Cu2La2O5 in C2/m | r2SCAN meta-GGA | modulus of elasticity in shear: 54.4 GPa | Young's modulus: 143 GPa | ν: 0.31 | ρ: 6.37 g/cm³ | K: 118 GPa | A_U: 1.1
Sn2H3CPO3Cl2 in P-1 | r2SCAN+rVV10 | modulus of elasticity in shear: 11.6 GPa | Young's modulus: 28.7 GPa | ν: 0.23 | ρ: 3.51 g/cm³ | K: 16.9 GPa | A_U: 1.1
MgBaH4 in Cmcm | r2SCAN meta-GGA | modulus of elasticity in shear: 31.0 GPa | Young's modulus: 72.9 GPa | ν: 0.17 | ρ: 3.40 g/cm³ | K: 36.6 GPa | A_U: 0.83
YOF (yttrium oxyfluoride) in Fddd | r2SCAN meta-GGA | modulus of elasticity in shear: 59.0 GPa | Young's modulus: 154 GPa | ν: 0.31 | ρ: 4.77 g/cm³ | K: 133 GPa | A_U: 0.35 [experiment: YOF (phase not stated): density 5.18 g/cm³]
HfSc2YAs4 in P2/m | r2SCAN meta-GGA | modulus of elasticity in shear: 66.9 GPa | Young's modulus: 164 GPa | ν: 0.22 | ρ: 6.44 g/cm³ | K: 98.1 GPa | A_U: 0.46
PtVGe in P21/m | r2SCAN meta-GGA | modulus of elasticity in shear: 70.7 GPa | Young's modulus: 186 GPa | ν: 0.32 | ρ: 11.9 g/cm³ | K: 167 GPa | A_U: 1.0
Ga5AgY6 in Cmmm | r2SCAN meta-GGA | modulus of elasticity in shear: 36.7 GPa | Young's modulus: 93.9 GPa | ν: 0.28 | ρ: 5.97 g/cm³ | K: 71.2 GPa | A_U: 1.1
Mg2CoWO6 in R3 | r2SCAN+U | modulus of elasticity in shear: 69.9 GPa | Young's modulus: 182 GPa | ν: 0.30 | ρ: 6.07 g/cm³ | K: 154 GPa | A_U: 0.54
PdTi6Ge in Pm-3 | r2SCAN meta-GGA | modulus of elasticity in shear: 62.2 GPa | Young's modulus: 162 GPa | ν: 0.30 | ρ: 6.05 g/cm³ | K: 137 GPa | A_U: 0.05
Ba2SnSe3F2 in Pnma | r2SCAN+rVV10 | modulus of elasticity in shear: 23.3 GPa | Young's modulus: 59.4 GPa | ν: 0.27 | ρ: 5.48 g/cm³ | K: 43.2 GPa | A_U: 0.23
NbZr2Sc in P4/mmm | r2SCAN meta-GGA | modulus of elasticity in shear: 28.8 GPa | Young's modulus: 77.7 GPa | ν: 0.35 | ρ: 5.99 g/cm³ | K: 84.1 GPa | A_U: 1.4
Hf2MgC in P63/mmc | r2SCAN meta-GGA | modulus of elasticity in shear: 53.3 GPa | Young's modulus: 137 GPa | ν: 0.28 | ρ: 8.96 g/cm³ | K: 104 GPa | A_U: 2.4
Sc5PS4 in Immm | r2SCAN meta-GGA | modulus of elasticity in shear: 63.1 GPa | Young's modulus: 158 GPa | ν: 0.25 | ρ: 3.56 g/cm³ | K: 105 GPa | A_U: 0.95
La4SrON4 in I4/m | r2SCAN meta-GGA | modulus of elasticity in shear: 64.7 GPa | Young's modulus: 164 GPa | ν: 0.27 | ρ: 6.43 g/cm³ | K: 117 GPa | A_U: 0.03
Al5Ga2La2 in P4/mmm | r2SCAN meta-GGA | modulus of elasticity in shear: 50.8 GPa | Young's modulus: 123 GPa | ν: 0.21 | ρ: 4.84 g/cm³ | K: 71.7 GPa | A_U: 0.08
CuAlTe2 in I-42d | r2SCAN+rVV10 | modulus of elasticity in shear: 27.1 GPa | Young's modulus: 70.5 GPa | ν: 0.30 | ρ: 5.31 g/cm³ | K: 58.8 GPa | A_U: 0.70 [experiment: density 5.5 g/cm³ (chalcopyrite)]
Ca4RhP in P4/mmm | r2SCAN meta-GGA | modulus of elasticity in shear: 11.7 GPa | Young's modulus: 32.2 GPa | ν: 0.37 | ρ: 2.99 g/cm³ | K: 42.5 GPa | A_U: 21
La2CoPtN in P4/mmm | r2SCAN meta-GGA | modulus of elasticity in shear: 41.9 GPa | Young's modulus: 112 GPa | ν: 0.33 | ρ: 9.18 g/cm³ | K: 110 GPa | A_U: 1.6
AgYS2 in Pnma | r2SCAN meta-GGA | modulus of elasticity in shear: 34.3 GPa | Young's modulus: 89.8 GPa | ν: 0.31 | ρ: 5.25 g/cm³ | K: 77.5 GPa | A_U: 0.33
BaCu3GaS4 in P3221 | r2SCAN meta-GGA | modulus of elasticity in shear: 34.2 GPa | Young's modulus: 88.5 GPa | ν: 0.29 | ρ: 4.88 g/cm³ | K: 71.3 GPa | A_U: 0.02
SrCaGa2N2 in P4mm | r2SCAN meta-GGA | modulus of elasticity in shear: 41.9 GPa | Young's modulus: 105 GPa | ν: 0.26 | ρ: 4.72 g/cm³ | K: 70.9 GPa | A_U: 0.54
PtIrYGe2 in P4/nmm | r2SCAN meta-GGA | modulus of elasticity in shear: 51.7 GPa | Young's modulus: 140 GPa | ν: 0.35 | ρ: 11.5 g/cm³ | K: 160 GPa | A_U: 0.41
Ti3CaO7 in Pnma | r2SCAN meta-GGA | modulus of elasticity in shear: 40.4 GPa | Young's modulus: 94.3 GPa | ν: 0.17 | ρ: 3.37 g/cm³ | K: 29.3 GPa | A_U: 3.8
SnSeS in Pmn21 | r2SCAN+rVV10 | modulus of elasticity in shear: 21.0 GPa | Young's modulus: 52.0 GPa | ν: 0.24 | ρ: 5.12 g/cm³ | K: 23.8 GPa | A_U: 4.6
GaMnCrC in P-3m1 | r2SCAN meta-GGA | modulus of elasticity in shear: 112 GPa | Young's modulus: 271 GPa | ν: 0.21 | ρ: 6.92 g/cm³ | K: 154 GPa | A_U: 0.02
SnGa3Pd4Sr2 in P-4m2 | r2SCAN meta-GGA | modulus of elasticity in shear: 23.5 GPa | Young's modulus: 64.7 GPa | ν: 0.37 | ρ: 7.44 g/cm³ | K: 85.2 GPa | A_U: 0.65
Mn2Se2S in R-3m | r2SCAN+rVV10 | modulus of elasticity in shear: 21.2 GPa | Young's modulus: 54.4 GPa | ν: 0.29 | ρ: 5.05 g/cm³ | K: 36.9 GPa | A_U: 2.1
InSiTe3 in C2/m | r2SCAN+rVV10 | modulus of elasticity in shear: 14.8 GPa | Young's modulus: 37.3 GPa | ν: 0.26 | ρ: 5.52 g/cm³ | K: 22.3 GPa | A_U: 3.6
CaSrSi2 in Pmc21 | r2SCAN meta-GGA | modulus of elasticity in shear: 37.2 GPa | Young's modulus: 89.9 GPa | ν: 0.21 | ρ: 2.97 g/cm³ | K: 50.6 GPa | A_U: 0.17
AgMn2SnSe4 in I-42m | r2SCAN+rVV10 | modulus of elasticity in shear: 6.8 GPa | Young's modulus: 19.5 GPa | ν: 0.44 | ρ: 5.04 g/cm³ | K: 49.8 GPa | A_U: 0.86
BiCa2F2 in I4/mmm | r2SCAN meta-GGA | modulus of elasticity in shear: 26.8 GPa | Young's modulus: 69.2 GPa | ν: 0.29 | ρ: 5.36 g/cm³ | K: 55.2 GPa | A_U: 0.23
Sc4AsTe4 in C2/m | r2SCAN+rVV10 | modulus of elasticity in shear: 39.1 GPa | Young's modulus: 95.0 GPa | ν: 0.21 | ρ: 5.41 g/cm³ | K: 55.0 GPa | A_U: 0.29